{"formula": "Hf2NbSnS8", "sg": "P2/m", "case": "nanosheet, 1 layer thick", "xc": "r²SCAN+D3(BJ)", "N(E) within ~0.2 eV of E_F [states/eV per atom]": 0.263}
{"formula": "Pd2Au2Bi (100) surface", "sg": "P4/mbm", "case": "thickness t = 10.8 Å", "xc": "r²SCAN+SOC", "N(E) within ~0.2 eV of E_F [states/eV per atom]": 0.491}
{"formula": "V2Pd2C", "sg": "R-3m", "case": "(10-11) surface, 4.9 Å film", "xc": "PET-MAD-S 1.6 (machine-learned potential)", "surface energy σ [J/m²]": 2.10}
{"formula": "ordered In0.75Al0.25P0.5As0.5", "sg": "Amm2", "case": "Hg atom occupying an In lattice site (site 1 of 2), doped with 16.7% mercury", "xc": "DFT-r2SCAN", "a-axis lattice constant [Å]": 4.106, "cell length b [Å]": 8.355, "unit-cell parameter c [Å]": 11.89, "mean dopant–neighbour distance over the 4 closest atoms [Å]": 2.587, "per-atom volume change ΔV/V_0 [%]": -0.437}
{"formula": "BiGaO3", "sg": "R-3", "case": "N atom occupying an O lattice site, 1 out of 24", "xc": "DFT-HSE06", "remark": "doubtful: it relaxed to a cell whose proportions differ from the given one's by over 8%", "substitution energy [eV]": 4.73}
{"formula": "ZrTi2Te4", "sg": "C2/m", "xc": "GAM", "N(E) within ~0.2 eV of E_F [states/eV per atom]": 0.768}
{"formula": "ordered W0.25Mo0.75", "sg": "Fm-3m", "xc": "DFT (LDA)", "theoretical energy gap between occupied and unoccupied states [eV]": 0.000}
{"formula": "BeZnS2 (010) surface", "sg": "Cm", "case": "thickness t = 5.4 Å", "xc": "DFT-PBEsol", "surface energy σ [J/m²]": 0.64}
{"formula": "ScAlGe", "sg": "I4/mmm", "xc": "DFT-r2SCAN", "V/N [Å³ per atom]": 17.9}
{"formula": "Mn6CN2", "sg": "P-31m", "case": "(11-20) surface, 4.7 Å film", "xc": "DFT-PBEsol", "N(E) within ~0.2 eV of E_F [states/eV per atom]": 0.763, "spin polarisation near the Fermi level [%]": 1.49, "largest atomic spin magnetic moment [Bohr magnetons]": 2.927}
{"formula": "Mo2Si3C5", "sg": "Imm2", "xc": "PBEsol+DMFT", "largest paramagnetic-state d-shell local moment at long times [Bohr magnetons]": 0.193, "maximum equal-time d-shell moment [Bohr magnetons]": 1.737, "mass enhancement m*/m": 1.140}
{"formula": "SrTeO4 (010) surface", "sg": "P2/c", "case": "thickness t = 18.1 Å", "xc": "r²SCAN+rVV10", "theoretical minimum vertical band gap [eV]": 2.582}
{"formula": "Pt3GaO8", "sg": "R-3m", "case": "Ge atom occupying a Ga lattice site, 1 out of 4", "xc": "r²SCAN+rVV10", "N(E) within ~0.4 eV of E_F [states/eV per atom]": 0.555}
{"formula": "Li9Mg2CoO3", "sg": "P-3m1", "xc": "LDA (VWN)", "N(E) within ~0.4 eV of E_F [states/eV per atom]": 0.577, "spin polarisation near the Fermi level [%]": -59.73, "largest atomic spin magnetic moment [Bohr magnetons]": 1.440}
{"formula": "RhMn3Te8", "sg": "R-3m", "case": "sheet, 2 layers", "xc": "r²SCAN+rVV10", "N(E) within ~0.2 eV of E_F [states/eV per atom]": 0.354, "spin polarisation near the Fermi level [%]": 45.98, "largest atomic spin magnetic moment [Bohr magnetons]": 3.571}
{"formula": "MgHfZr6", "sg": "P4/mmm", "case": "neutral antisite Mg on the Zr sublattice (next to 4 Hf and 8 Zr), relative to the pure elements, supercell of 32 atoms", "xc": "PET-OMat-S (machine-learned potential)", "defect formation energy [eV]": 0.30}